monoclinic gallium(III) oxide, Cd atom occupying a Ga lattice site, charge +1, spin 1, on the Ga site with 6 O at a mean 2.00 Å, about Cs symmetry, nucleus: O with 3 Ga at 1.89 to 2.13 Å and 1 Cd at 2.13 Å, 2.99 Å from the atom with the most spin / HSE06 hybrid DFT / Fermi contact hyperfine coupling a_iso of ¹⁷O -16.1 MHz / A_dip(¹⁷O) (A∥ = A_iso + 2A_dip) -22.0 MHz / spin-up minus spin-down electron count in the atom's Voronoi cell 0.264 electrons / integrated s spin density inside the atomic PAW sphere 0.006 electrons / local p-channel spin population (PAW-sphere projection) 0.232 electrons